1. gallium- and tantalum-codoped Hf$_{0.5}$Zr$_{0.5}$O$_{2}$, space group Pbcn (No. 60), cation-site fractions 12.5% Ga and 12.5% Ta, no applied stress, one SQS realization with cell contents Hf$_{12}$Zr$_{12}$Ga$_{4}$Ta$_{4}$O$_{64}$: r2SCAN+rVV10 effective coordination of Ga atoms 5.6, mean bond length at Ga sites 2.003 angstrom, effective coordination of Hf atoms 5.7, mean bond length at Hf sites 2.074 angstrom, effective coordination of Zr atoms 5.7, mean bond length at Zr sites 2.088 angstrom
2. La/Nb co-substituted Pca2₁ ZrO$_{2}$ (La on 3.12% of cation sites, Nb on 3.12% of cation sites), stress-free, single Zr$_{30}$LaNbO$_{64}$ special quasirandom structure, collective polarization reversal through the Pbcm intermediate with oxygen crossing the cation planes: DFT (PBEsol) (remark: the same calculation in r2SCAN+rVV10 missed its lab check; real films switch at far lower fields) intrinsic coercive field from the maximum slope of the switching path, forward 14.5 MV/cm, homogeneous-switching coercive field from the path's steepest slope, backward 14.7 MV/cm
3. HfO$_{2}$ (amorphous, 6.7 surface OH per nm²), C atom (bonded to 3 F and C; C-F 1.33 to 1.38 Å, C-C 1.51 Å) of intact adsorbed hexafluoroacetylacetone (enol), adsorbed at a surface density of 0.84 × 10¹⁴ per cm²: r2SCAN ΔSCF on r2SCAN+rVV10 geometries (remark: not checked against measurements; one small patch, and a learned potential made the glass; at best metastable, as a reacted form is lower; a bond of the surface opens; less sure, as electrons probably drifted into a level that the hole pulls down) C 1s core-level shift with respect to the C atom of gaseous hexafluoroacetylacetone that is bonded to 3 F and C and lies 1.32, 1.34, 1.35 and 1.54 Å from its heavy neighbours -1.25 eV, final-state (screening) part of the C 1s shift (relative to C bonded to 3 F and C in gaseous Hhfac, 1.32, 1.34, 1.35 and 1.54 Å from its heavy neighbours) -1.17 eV
4. clean ruthenium (0001) versus OH-terminated amorphous SiO$_{2}$ (4.1 OH/nm²), initial uptake of RuO4 after the inhibitor acetylacetone (enol) (100 Pa; a full layer wherever it stays), precursor pressure of 10 Pa: transition-state theory on rev-vdW-DF2//r2SCAN+rVV10 (no better than guessing on published processes) (remark: this method missed its lab check on sticking probabilities; first steps on ideal surfaces, not a film's selectivity; one patch of a glass that a learned potential made; the limits are for a further step that takes 1 s or no time; the slab has a lower form; this approach missed its lab check on selectivity; uptake on Ru(0001) may be too high) lower bound on log10(r$_{uptake}$ on Ru(0001) / r$_{uptake}$ on SiO$_{2}$) at 150 °C 12.2, lower bound on log10(r$_{uptake}$ on Ru(0001) / r$_{uptake}$ on SiO$_{2}$) at 250 °C 10.7, lower bound on log10(r$_{uptake}$ on Ru(0001) / r$_{uptake}$ on SiO$_{2}$) at 350 °C 9.6, upper limit of log10 of the uptake rate on Ru(0001) over that on SiO$_{2}$ at 150 °C 24.7, upper limit of log10 of the uptake rate on Ru(0001) over that on SiO$_{2}$ at 250 °C 23.1, upper limit of log10 of the uptake rate on Ru(0001) over that on SiO$_{2}$ at 350 °C 21.9
5. (203)[010] symmetric tilt GB in C11b-structure MoSi$_{2}$: DFT (r2SCAN) (remark: not checked against measurements) grain-boundary energy γ$_{GB}$ 2.106 J m⁻², V$_{exc}$ per unit area 0.29 angstrom
6. O_S substitutional impurity in free-standing monolayer GeS with a puckered honeycomb lattice: dielectric-dependent range-separated hybrid r2SCAN stable charge state at midgap Fermi level 0.00 e, largest stable q (signed) 0.00 e, minimum stable charge state -2 e
7. the reaction Al(CH3)2I* → Al(CH3)I* + CH3* on Al-terminated Al3Ta(110): harmonic transition-state theory on r2SCAN+rVV10//rev-vdW-DF2 (remark: the same calculation in rev-vdW-DF2 missed its lab check on barriers; no saddle was found on the path) decadic logarithm of the forward rate coefficient in s⁻¹ at 200 °C 10.8, decadic logarithm of the forward rate coefficient in s⁻¹ at 300 °C 11.5, decadic logarithm of the forward rate coefficient in s⁻¹ at 400 °C 12.0, common logarithm of the rate constant of the back reaction in s⁻¹ per site, at 300 °C and unit coverages 13.1, log10 of the reactive sticking probability at 300 °C 0.0
8. the gas-phase reaction Al(CH3)BrCl → AlBr + CH3Cl: r2SCAN+rVV10//PBE0-D3(BJ) (remark: not checked against measurements) 298 K enthalpy of reaction 313.1 kJ mol⁻¹
9. the transition state of the gas-phase reaction RuCp2 + Si(OH)(NH2)3 → Ru(OSi(NH2)3)Cp + CpH, singlet path; second reactant: a molecular model of a silanol on nitride; surface modeled: silicon nitride: ωB97X-D3(BJ) (remark: another of the model's groups binds in the highest saddle, which may lie too low) imaginary frequency ν‡ (absolute value) 1368 cm⁻¹, r_Ru–N (extra reactant–reactant bond) 2.18 angstrom, bond order (Mayer) of the additional Ru···N bonding interaction between the reactants 0.41, Hirshfeld fragment charge (first reactant) 0.00 e
10. amorphous Al2O3, reaction Al-O + NH3 → Al-NH2 + H-O of one molecule with one Al-O bond, at one 1.91 Å bond picked as typical, with the attacked Al bonded to 5 O, and the leaving O to 4 Al at angles of 91°, 92° and 156° to the bond: PBE0-D3(BJ) on r2SCAN+rVV10 geometries (remark: barely checked against measurements; a learned potential made the glass; other bonds change too; probably about 0.2 eV too low, to judge by coupled cluster on molecules; the search is unsure in glasses with a metal; includes the molecule's move from another atom, where it may react more easily; the attacked bond doesn't fully break; the starting state may be no true minimum) transition-state energy above the molecule's lowest state beside the bond 1.62 eV
11. an adlayer of atomic Sc on Sc/Si-terminated ScSi(010) (axes c < a < b), 1.16 nm² cell: r2SCAN+rVV10//rev-vdW-DF2 (remark: not checked against measurements) E$_{f}$ per adsorbate at 0.9 nm⁻² (average, referenced to bulk Sc) 1.45 eV
12. Co solute at the (11$\bar{2}$4)[1$\bar{1}$00] STGB in hcp Ru, substitutional (Ru replaced), solute loading 3.1 atoms per nm²: r2SCAN + Landauer transport (remark: this method missed its lab check on pure metals' clean boundaries; the functionals differ widely on the added resistance; what a magnetic solute adds depends strongly on the functional; the functionals differ on the solute's moment; may not be converged) segregation-induced change in GB specific resistance 0.054 fΩ m², AR 0.797 fΩ m², ⟨R⟩, average electron reflection probability 58.4 %, Landauer conductance per unit cross-sectional area 0.7329 ×10¹⁵ S/m²
13. amorphous InGaZnO4, Zn atom (bonded to 4 O; to 5 O without the defect; 3.46 Å from the defect) at interstitial H (charge -1; as H on metal; nearest metals Ga at 1.6 Å, Zn at 1.7 Å, In at 2.9 Å, Zn at 3.0 Å and Zn at 3.5 Å): DFT (r2SCAN) (remark: not checked against measurements; a learned potential made the glass; usually not the lowest form at this charge; includes a lasting rearrangement of the glass; without the cell's charged background, about 0.2 eV higher per unit of positive charge; with the core hole its sign may differ) initial-state ΔBE(Zn 1s) vs. the Zn mean in the defect-free film 0.04 eV, Zn 1s binding energy shift without final-state effects, relative to the same atom in the absence of the defect -0.04 eV
14. aqueous species CdF$_{4}$(H$_{2}$O)$_{2}$²⁻, octahedral, S = 0: B3LYP-D4/C-PCM with 12 explicit outer waters mean bond length ⟨Cd–F⟩ 2.260 angstrom, mean cadmium–oxygen distance for inner-sphere water ligands 2.398 angstrom, number of H-bonds donated by the solute to the outer waters 4, count of accepted hydrogen bonds from outer-sphere water 11
15. bixbyite In$_{2}$O$_{3}$ (Ia$\bar{3}$, cubic), point defect $\mathrm{Cl_{O}}$: DD-RSH-CAM (remark: a further charge may be stable; this method missed its lab check) upper limit of the stable charge-state range 1 e, lowest thermodynamically stable charge state 0.00 e
16. conversion of the ring species cyclo[CCH$_{2}$CH$_{2}$CH(O)CHCH$_{2}$CH$_{2}$CH]* to cyclo[CCH(O)CH$_{2}$CH$_{2}$CCHCH$_{2}$CH$_{2}$]* with release of H* onto Rh(111): optB88-vdW//rev-vdW-DF2 (remark: the same calculation in rev-vdW-DF2 missed its lab check) transition-state energy relative to the adsorbed reactant 0.23 eV
17. gas-phase ion-pair formation e⁻ + GaMe(dmae) → Ga(dmae)⁺ + CH3⁻ + e⁻, dmae: 2-dimethylaminoethoxo: r2SCAN-D4//ωB97X-D3(BJ) (remark: not checked against measurements) thermochemical onset at 0 K 8.58 eV
18. the gas-phase dissociative ionization e⁻ + WOI2 → WOI + I⁺ + 2 e⁻: ωB97M-V//ωB97X-D3(BJ) (remark: not checked against measurements; includes a large, rough spin-orbit shift) thermochemical onset at 0 K 13.60 eV
19. gaseous GaMe(NiPr2)⁺, singlet, cation of: (diisopropylamido)(methyl)gallium: ωB97X-D3(BJ) center–ligand internuclear distance R(Ga–C) 1.906 angstrom, interatomic distance d(Ga-N) 1.758 angstrom, bond angle ∠(C–Ga–N) 180 deg
20. the gas-phase ion-pair formation e⁻ + Ge(OH)2 → Ge(OH)⁺ + OH⁻ + e⁻: CCSD(T)//ωB97X-D3(BJ) (remark: not checked against measurements) thermochemical onset at 0 K 9.66 eV
21. the reaction CCCHCC* → CHCC* + C2* on Al-terminated θ-CuAl2(001): harmonic transition-state theory on optB88-vdW//rev-vdW-DF2 (remark: the same calculation in rev-vdW-DF2 missed its lab check on barriers) decadic logarithm of the forward rate coefficient in s⁻¹ at 200 °C 5.5, decadic logarithm of the forward rate coefficient in s⁻¹ at 300 °C 6.6, decadic logarithm of the forward rate coefficient in s⁻¹ at 400 °C 7.4
22. gaseous MoMe3, name: trimethylmolybdenum: ωB97M-V without VV10//ωB97X-D3(BJ) dipole moment 0.89 D
23. [NiF$_{2}$(OH)(H$_{2}$O)$_{3}$]⁻ dissolved in water, spin-1 octahedral complex: B3LYP-D4/C-PCM with 12 explicit outer waters mean bond length ⟨Ni–F⟩ 2.071 angstrom, average Ni–OH bond length 2.029 angstrom, mean nickel–oxygen distance for inner-sphere water ligands 2.129 angstrom, number of H-bonds donated by the solute to the outer waters 6, count of accepted hydrogen bonds from outer-sphere water 8
24. titanium–cobalt neutral-atom pair in isolation, zero of energy at infinitely separated atoms, lowest electronic state obtained: scalar-relativistic MP2 (remark: not checked against measurements) potential energy of interaction with the atoms 0.25 Å apart 6708.9 eV, potential energy of interaction with the atoms 0.3 Å apart 4292.5 eV, potential energy of interaction with the atoms 0.35 Å apart 2888.5 eV, potential energy of interaction with the atoms 0.4 Å apart 2038.5 eV, potential energy of interaction with the atoms 0.45 Å apart 1486.2 eV, potential energy of interaction with the atoms 0.5 Å apart 1065.2 eV
25. amorphous oxide of Ga and Zn in the atomic ratio 1:1, O atom (bonded to 2 Ga and 1 Zn at 1.79 to 1.95 Å), non-defective cell, melt-quench realization 1: DFT (r2SCAN) (remark: such values missed their lab check; a learned potential made the glass) ¹⁷O QCC (C_Q) 5.25 MHz, electric field gradient asymmetry parameter 0.86
26. Mg and Hf co-doped wurtzite AlN (8.33% and 8.33% of cation sites, respectively), (0001)-oriented film at +3% biaxial strain, single Al$_{40}$Mg$_{4}$Hf$_{4}$N$_{48}$ special quasirandom structure: DFT (PBEsol) (remark: the same calculation in r2SCAN+rVV10 missed its lab check) in-plane optical dielectric constant (perpendicular to c) 4.96, ε$_{∞}$,∥ 5.28
27. gaseous Nb(NH2)4⁻, anion of: tetraamidoniobium: ωB97M-V//ωB97X-D3(BJ) (remark: a ground state's spin is unsure; the ion is at best metastable) spin degeneracy of the electronic ground state 3
28. amorphous In-Ga-Zn oxide (In:Ga:Zn = 1:3:6), Ga atom (bonded to 4 O; 2.73 Å from the defect) at an O vacancy (charge +2; the missing O was bonded to 2 Ga and 1 Zn; nearest metals Ga at 1.8 Å, Zn at 2.0 Å, Ga at 2.7 Å, Zn at 3.0 Å and Zn at 3.5 Å): LAK on r2SCAN geometries (remark: such values missed their lab check; a learned potential made the glass; includes a lasting rearrangement of the glass) gallium-71 quadrupolar coupling C_Q 21.4 MHz
29. orthorhombic LuPd$_{2}$Ge (Pnma, orthorhombic), structure relaxed with r2SCAN, axes chosen so that a > b > c: r2SCAN + SOC product of bulk resistivity and electron mean free path for current along a, with constant mean free path 42.4 ×10⁻¹⁶ Ω m², resistivity–mean free path product for transport along b, constant-λ approximation 21.8 ×10⁻¹⁶ Ω m², (ρ₀λ)_c, constant mean free path 45.2 ×10⁻¹⁶ Ω m², ρλ product (constant mean free path, from the direction-averaged conductivity) 32.8 ×10⁻¹⁶ Ω m²
30. non-polar orthorhombic (Pbcn) HfO2 with Ce on 6.25% of the cation sites, clamped to the polar phase's (001) plane at -1% biaxial strain, in its own lowest orientation, one quasi-random Hf30Ce2O64 cell: HSE06 on r2SCAN+rVV10 geometries (remark: not checked against measurements) calculated bandgap energy (counting any defect levels) 4.2 eV
31. threefold-coordinated Ga atom with one dangling bond and three N neighbours, near the interface between Si$_{3}$N$_{4}$ and the polar faces of GaN, 0.6 Å into the GaN from interface 1, the Ga face, (0001), of GaN against Si3N4, total charge 0, reaction: Ga-H → bare Ga + H on a nearby anion: DFT (r2SCAN) (remark: one path at one site in one model; a route with other bond changes is lower; not checked against measurements) forward energy barrier 2.56 eV, reverse barrier 1.30 eV
32. HfO$_{2}$ on Al$_{2}$O$_{3}$ (both amorphous), Al atom (bonded to 4 O at 1.73 to 1.85 Å; 2.0 Å from the defect's centre; 1.4 Å into the amorphous Al2O3 from the interface) at an O vacancy (charge +2; 0.5 Å into the amorphous Al2O3 from the interface) in a stack: r2SCAN ΔSCF on HSE06 geometries (remark: atoms' shifts narrowly missed their lab check; one small model of the interface; includes a wider rearrangement of the stack; the frozen core made Al's shifts 12% off in test molecules) Al 2p chemical shift relative to the same atom in the absence of the defect 1.00 eV